Simulation summary

Task: estimate the PBEsol on HSE06 geometries result for an Au substitutional on Si in 3C-silicon carbide (3C polytype, charge 0, spin 3/2, about Td symmetry, nucleus: Si with 4 C at 1.88 to 1.89 Å, 6.18 Å from the atom with the most spin, mean of 12 alike).
Answer: spin-up minus spin-down electron count in the atom's Voronoi cell 0.005 electrons

Task: estimate the r2SCAN ΔSCF result for a Si atom (bonded to 3 O at 1.65 to 1.70 Å and 1 Si at 2.41 Å; 1.2 Å from the defect's centre; 5.1 Å into the amorphous SiO2 from the electrode's outer plane) at an O vacancy (3.9 Å into the amorphous SiO2 from the electrode's outer plane) in a stack of amorphous SiO2 between TaN(001) electrodes with 4.0 more O per nm² (remark: atoms' shifts narrowly missed their lab check; one small model of the interface; the oxide's binding energies are probably too high).
Answer: Fermi-level-referenced Si 2p binding energy (calibrated with one measured line) 102.42 eV

Task: estimate the r2SCAN on HSE06 geometries result for the Al–Zr complex (Al_{Hf}–Zr_{Hf}) in monoclinic hafnium oxide (charge 0, spin 1/2, about C1 symmetry, nucleus: Zr with 7 O at 2.05 to 2.42 Å, part of the defect, 4.75 Å from the atom with the most spin) (remark: a lower, rearranged state exists).
Answer: quadrupolar coupling constant of ⁹¹Zr -37.3 MHz and spin-up minus spin-down electron count in the atom's Voronoi cell 0.000 electrons

Task: estimate the PBEsol ΔSCF on r2SCAN+rVV10 geometries result for an N atom (bonded to N and O) of intact adsorbed N2O on bare monoclinic ZrO2(-111) (coverage 0.75 per nm²) (remark: not checked against measurements; less sure, as electrons probably drifted into a level that the hole pulls down).
Answer: core-level N 1s binding-energy shift (relative to N bonded to N and O in gaseous N2O) -1.73 eV